Task: estimate the PBEsol result for a random distribution of B on the N sublattice of tantalum heminitride (Ta2N) (P-3m1, No. 164) (concentration 9% on the nitrogen sublattice, 3.0 per 100 sites overall).
Answer: atomic RMSD from ideal lattice sites 0.02 Å and largest principal strain against the perfect crystal at equal volume (in any cell, uncertain by up to 2 points) 0.2 %